DFT results

V6WFe (Amm2), +0.5% biaxial strain in the (001) plane by r2SCAN => density of states within about 0.2 eV of the Fermi level 1.042 states/eV per atom, energy relative to the unstrained cell 0.401 meV/atom, mean in-plane stress, positive in tension 1.254 GPa
Sc4BiTe2Se (I4/mmm) by vdW-DF => density of states within about 0.2 eV of the Fermi level 0.608 states/eV per atom
ScHfAu4 (C2/m), +4.5% shear strain between [001] and [010] by BLYP => density of states within about 0.2 eV of the Fermi level 0.261 states/eV per atom
Cu6Sn (R-3m) by SOGGA => density of states within about 0.2 eV of the Fermi level 0.293 states/eV per atom
hexagonal WC (P-6m2), -3% uniaxial strain along [11-20] by PBEsol => density of states within about 0.2 eV of the Fermi level 0.138 states/eV per atom, energy relative to the unstrained cell 19.73 meV/atom, uniaxial stress, positive in tension -21.41 GPa
gallium platinum nickel nitride Ga2PtNiN (P4/mmm), at 10 gigapascals by PBEsol => density of states within about 0.2 eV of the Fermi level 0.380 states/eV per atom, shear modulus (Hill average) 30.82 GPa, Young's modulus (Hill average) 88.21 GPa, elastic constant C11 246.1 GPa, elastic constant C12 186.4 GPa, elastic constant C13 166.4 GPa
Nb5CuAl4 intermetallic (P4/mmm), -0.8% (110) biaxial strain by LDA => density of states within about 0.2 eV of the Fermi level 0.609 states/eV per atom
manganese cobalt germanide Mn2Co3Ge (P-3m1) by PBEsol => density of states within about 0.2 eV of the Fermi level 0.347 states/eV per atom, spin polarisation near the Fermi level 99.80 %, largest spin moment on one atom 2.905 μB
B5NAs2Sb2 (R3m) by r2SCAN => density of states within about 0.2 eV of the Fermi level 0.053 states/eV per atom
Ta3Ti2W3 intermetallic (Immm), +1.6% uniaxial strain parallel to [001] by r2SCAN+SOC => density of states within about 0.2 eV of the Fermi level 0.968 states/eV per atom
MnP-type nickel monosilicide (Pnma), sheared by +3.6% between the [001] and [100] axes by HSE06 => density of states within about 0.2 eV of the Fermi level 0.184 states/eV per atom
MoSe2 (R-3m) by rev-vdW-DF2 => density of states within about 0.2 eV of the Fermi level 0.338 states/eV per atom
CoAu3 intermetallic (I4/mmm) by HSE06 (remark: not the ground state) => density of states within about 0.2 eV of the Fermi level 0.298 states/eV per atom, spin polarisation near the Fermi level -21.78 %, largest spin moment on one atom 2.523 μB
YTiPt6 (P4/mmm), +3.38% shear strain between [110] and [001] by LDA => density of states within about 0.2 eV of the Fermi level 0.488 states/eV per atom
Ti3Rh2Cu2Al (Pmm2) by PBEsol => density of states within about 0.2 eV of the Fermi level 0.882 states/eV per atom
Cu3CS4 (I-42m) by BEEF-vdW => density of states within about 0.2 eV of the Fermi level 0.675 states/eV per atom